The (010) surface of BaSr2RhO5 (Immm) (8.9 Å film) was studied in hybrid DFT (HSE06), where its vacuum work function equals 4.19 eV.

A Cr atom occupying a vanadium lattice site (Cr(V)) in cubic Ni3VSe4 (P-43m) (substituted fraction x = 1/4) was studied in DFT (r2SCAN) (remark: doubtful: the cells may be in different spin or electronic states, so their differences needn't come from the stated change), where its relative change in volume per atom equals 0.577 %.

Within DFT-PBEsol, orthorhombic BiSnAu2 (Pmmn) is found to have a softest optical mode frequency at q = 0 (negative if unstable) of 21.12 1/cm.

Within PET-MAD-S 1.6 (machine-learned potential), NbCu2 (P63/mmc) is found to have a K0 of 187 GPa.